DFT results

La₂Mg(103) surface (space group I4/mmm, No. 139) by DFT-r2SCAN -> work function 3.2 eV
Ti₃Mo₄C₇ (space group R3m, No. 160) by DFT-r2SCAN -> bulk modulus 322 GPa